Simulation summary

* La2NiP2Se [P-6m2, #187]: LDA (remark: doubtful: it includes the strain energy of another functional's geometry) formation energy per atom -0.64 eV atom⁻¹